Computed values

Crystal; Space group; Functional; DOS near EF (about ±0.2 eV) [states/eV per atom]
Zr3TiTa2Ge4; Amm2; r2SCAN+rVV10; 0.402